Simulation summary

- K6BiH2Br (Fm-3m): r2SCAN+rVV10 magnetization M 0.00 μB per atom
- Ge5 P4 (C2/m): r²SCAN magnetization M 0.00 μB per atom
- N2 Na1 W1 (P63/mmc): r²SCAN magnetization M 0.00 μB per atom
- In2 Mg2 Te5 (P21): GGA-PBE magnetization M 0.00 μB per atom
- Cu3 Mn4 Ni3 Si2 (P-6m2): r²SCAN magnetization M 0.00 μB per atom
- Na4 O5 W1 (I4): r²SCAN magnetization M 0.00 μB per atom
- La2 O9 Ti3 (I4mm): r2SCAN+U magnetization M 0.00 μB per atom
- Ag1 Co1 F5 (C2/c): r2SCAN+rVV10 magnetization M 0.00 μB per atom
- MnFeGe (P-3m1): r2SCAN+rVV10 magnetization M 0.53 μB per atom
- K3NbO2(O2)2 (Imm2): r2SCAN+rVV10 magnetization M 0.00 μB per atom
- Li1 Ni1 Si2 (Cmcm): r²SCAN magnetization M 0.00 μB per atom
- Ag1 F4 Fe1 (R3): r²SCAN magnetization M 0.00 μB per atom